Simulation summary

orthorhombic Na₃LiP₂O₇(110) surface (space group C222₁), terminated by Na over O (out of LiO), Li (out of LiO), O and NaPO, from the bulk band edges by HSE06 => ionization potential 6.77 eV